* PbSnI<sub>4</sub> [P2/m], 2D form, number of layers: 2: PBE+D3(BJ) electron affinity 3.78 eV
* AgNiAl [I4mm], Co replacing Ni, 1-in-9 replacement: PBEsol (remark: doubtful: it includes the strain energy of another functional's geometry) substitution energy 0.57 eV